Calculated properties

| Formula | Symmetry | Case | Method | Relative change in the (0001) interplanar spacing [%] |
|---|---|---|---|---|
| Mo₂SeTe₃ | P6̄m2 | -3% biaxial strain in the (0001) plane | rev-vdW-DF2 | 1.557 |
| PbTe | P63/mmc | -3% biaxial strain in the (0001) plane | DFT (PBE) | 2.651 |
| YBiTe₃ | R3m | -0.8% biaxial strain in the (0001) plane | PBE+D3(BJ) | 0.620 |
| Pt₃SSe₃Te₂ | P3m1 | +0.5% biaxial strain in the (0001) plane | PBE+D3(BJ) | -0.688 |
| Ti₅C₂N₃ | R3̄m | -3% biaxial strain in the (0001) plane | DFT (PBEsol) | 1.812 |
| Hf₂Zr₂CN₂ | R3m | -0.75% biaxial strain in the (0001) plane | DFT (PBEsol) | 0.488 |
| W2Mo2S3Se5 | P3m1 | -1.5% biaxial strain in the (0001) plane | PBE+D3(BJ) | 0.559 |
| Ge₅Si₃ | P3m1 | +1% biaxial strain in the (0001) plane | DFT (PBE) | -0.284 |
| MnSnO3 | R3c | -1.5% biaxial strain in the (0001) plane | DFT (PBEsol) | 1.731 |
| GaSbP6 | R3m | +2% biaxial strain in the (0001) plane | DFT (PBEsol) | -2.267 |
| MgCuZn₄O₆ | P3m1 | +1.5% biaxial strain in the (0001) plane | DFT (PBE) | -1.550 |
| vanadium(IV) selenide (VSe₂) | P3̄m1 | +1.5% biaxial strain in the (0001) plane | PBE+D3(BJ) | -1.311 |
| α-quartz silicon(IV) oxide | P3₂21 | -1% biaxial strain in the (0001) plane | DFT (PBEsol) | 0.205 |
| Nb₂S₂TeSe | R3m | -1.5% biaxial strain in the (0001) plane | PBE+D3(BJ) | 0.335 |
| CrFeO₃ | R3c | +1% biaxial strain in the (0001) plane | DFT (PBE) | -0.991 |
| Mg₂InGa₃O₈ | R3̄m | +0.8% biaxial strain in the (0001) plane | DFT (PBEsol) | -0.506 |
| W₂ReO₉ | P3̄m1 | +1.6% biaxial strain in the (0001) plane | DFT (PBEsol) | -1.922 |
| KLiNb₂O₆ | R3 | -1% biaxial strain in the (0001) plane | DFT (PBE) | 0.762 |
| hcp platinum | - | +4.5% biaxial strain in the (0001) plane | DFT (PBEsol) | -5.787 |
| alpha-W2C | P-3m1 | +0.8% biaxial strain in the (0001) plane | DFT (PBEsol) | -0.776 |
| PrRu₃B₂ | P6/mmm | -2% biaxial strain in the (0001) plane | DFT (PBEsol) | 1.615 |
| SnGe₂N₄ | R3m | +1.6% biaxial strain in the (0001) plane | DFT (PBE) | -0.614 |
| Cd₆S₃SeTe₂ | P3m1 | +3% biaxial strain in the (0001) plane | DFT (PBE) | -2.514 |
| hexagonal tantalum diboride | - | -0.75% biaxial strain in the (0001) plane | DFT (PBE) | 0.663 |